DFT results

We ran r²SCAN+rVV10 on MeSH adsorbed on α-quartz SiO2(0001) with 9.7 geminal silanols per nm² (coverage 0.70 per nm², intact) (remark: this method missed its lab check) and found that its adsorption energy (negative if bound) is -0.38 eV.
We ran r²SCAN+rVV10 on SiH₂Cl₂-adsorbed hydroxylated α-Al₂O₃ (0001) surface, 15.3 bridging OH groups/nm² (coverage 0.73 per nm², intact) (remark: not checked against measurements; a bond of the surface opens) and found that its adsorption energy (negative if bound) is -0.57 eV.
We ran optB88-vdW//rev-vdW-DF2 on Mo(CH₂CHCH₂)₄/Mo(110) (remark: the same calculation in rev-vdW-DF2 missed its lab check) and found that its adsorption energy (negative if bound) is -2.16 eV and its formation energy (against Mo(s), CH4(g) and H2(g)) is 11.08 eV.
When trisilylamine adsorbed on bare anatase TiO2(101) (coverage 0.86 per nm², intact) is calculated with HSE06-D3//r²SCAN+rVV10 (remark: not checked against measurements; at best metastable, as a reacted form is lower in r2SCAN+rVV10), the adsorption energy (negative if bound) is -1.17 eV.
We ran rev-vdW-DF2//r²SCAN+rVV10 on SiH3(NMe2) adsorbed on amorphous HfO2 with 6.7 OH per nm² (coverage 0.84 per nm², intact) (remark: not checked against measurements; one small patch, and a learned potential made the glass) and found that its adsorption energy (negative if bound) is -0.84 eV.
When MoO2Cl2 adsorbed on fluorinated bixbyite Y2O3(111), with 3.1 bridging F per nm² (coverage 0.52 per nm², intact) is calculated with r²SCAN+rVV10 (remark: not checked against measurements; at best metastable, as a reacted form is lower in r2SCAN+rVV10), the adsorption energy (negative if bound) is -2.61 eV.
When CH₂CHCHCH₂-precovered Ru(0001) (2.0 CH₂CHCHCH₂ per nm²) with adsorbed O₂ (1.02 nm² cell) is calculated with optB88-vdW//rev-vdW-DF2 (remark: the same calculation in rev-vdW-DF2 missed its lab check on clean surfaces; an adsorbed state may be short-lived), the adsorption energy (negative if bound) is -2.35 eV.
We ran RPA@PBEsol//r²SCAN+rVV10 on NH₃ adsorption on clean P6_3mc ZnO(101̄0) (coverage 0.75 per nm², intact) and found that its adsorption energy (negative if bound) is -1.28 eV.
When SiH3(NMe2) adsorbed on Si(100)-(2×1), with one Cl on each dimer atom (coverage 0.85 per nm², intact) is calculated with ωB97M-V//r²SCAN+rVV10 (remark: not checked against measurements), the adsorption energy (negative if bound) is -0.34 eV.
We ran rev-vdW-DF2 on AlHCl2 adsorbed on Rh(111) (remark: this method missed its lab check) and found that its adsorption energy (negative if bound) is -2.86 eV and its formation energy (against Al(s), HCl(g) and H2(g)) is -4.53 eV.